Hf4Zr2Ni3Pt3Ge6 (Pmm2) was studied in LDA (remark: doubtful: it includes the strain energy of another functional's geometry), where its E_mix (ref. Zr2NiPtGe2 and Hf2NiPtGe2, both P-4m2) equals -1.867 meV atom⁻¹.